{"formula": "bare Co(0001) versus amorphous SiO2 with 4.1 OH per nm²", "case": "initial uptake of HfCl4 after the inhibitor (dimethylamino)trimethylsilane (100 Pa; a layer with a one-molecule gap in each cell wherever it stays), precursor at 10 Pa", "xc": "transition-state theory on r2SCAN+rVV10 (no better than guessing on published processes)", "remark": "this method missed its lab check on sticking probabilities; first steps on ideal surfaces, not a film's selectivity; one patch of a glass that a learned potential made; the slab has a lower form; this approach missed its lab check on selectivity; uptake on Co(0001) may be too high; uptake on SiO2 may be too high", "log10 of the uptake rate ratio of Co(0001) to SiO₂ at 150 °C": 1.5, "log10 of the uptake rate ratio of Co(0001) to SiO₂ at 250 °C": 2.0}